low-density amorphous InGaZnO4 (5.53 g/cm³), O atom (of a hydroxyl; neighbours Zn at 2.19 Å (which has 4 O), In at 2.20 Å (5 O), In at 2.28 Å (6 O); H at 0.971 Å; 0.97 Å from the defect) at an O vacancy holding two H (charge +2; as one H on metal and a hydroxyl; the missing O was bonded to 1 In and 2 Ga; nearest metals Ga at 1.7 Å, In at 2.2 Å, Ga at 2.5 Å, Zn at 3.0 Å and Ga at 3.5 Å); r2SCAN (remark: not checked against measurements; a learned potential made the glass; without the cell's charged background, about 0.2 eV higher per unit of positive charge; with the core hole its sign may differ); O 1s XPS binding energy shift (initial-state approximation) referenced to the mean of all O sites in the defect-free film: 1.26 eV; initial-state ΔBE(O 1s) vs. the same atom without the defect: 1.73 eV